Crystal; Symmetry; Case; Functional; Remark; Result
AlB2-type yttrium diboride; #191; Ag substituting for Y (Ag(Y)), on 1 of 8 sublattice sites; DFT (LDA); -; density of states within about 0.4 eV of the Fermi level 0.306 states/eV per atom
Nb₄MoSi₃; #15; neutral Mo-site vacancy (V(Mo)), 32-atom host supercell; r2SCAN+SOC; -; density of states within about 0.4 eV of the Fermi level 0.571 states/eV per atom
Sn5SiGe4; Cm; -; AM05; -; density of states within about 0.4 eV of the Fermi level 0.092 states/eV per atom
Z-phase NbCrN; -; neutral N-site vacancy (V(N)), 24-atom host supercell; r2SCAN+SOC; -; density of states within about 0.4 eV of the Fermi level 0.437 states/eV per atom
Pd₂CuIn; #123; Co substituting for Cu (Co(Cu)), on 1 of 8 sublattice sites; DFT-HSE06; doubtful; "density of states within about 0.4 eV of the Fermi level 0.220 states/eV per atom; spin polarisation near the Fermi level -5.41 %"
CaGa₄; #69; -; DFT-r2SCAN; -; density of states within about 0.4 eV of the Fermi level 0.203 states/eV per atom
W₂Fe₃P; #194; S substituting for P (S(P)), on 1 of 6 sublattice sites; DFT-PBEsol; -; "density of states within about 0.4 eV of the Fermi level 1.233 states/eV per atom; spin polarisation near the Fermi level -20.07 %; net spin moment of the cell 9.628 μB; largest spin moment on one atom 0.630 μB"
Y₇Ni₂TeSe; #44; -; AM05; -; density of states within about 0.4 eV of the Fermi level 0.929 states/eV per atom